Computed values

fluorite CaF2, -1% biaxial strain in the (001) plane by DFT (PBEsol) -> me* 0.55 m_e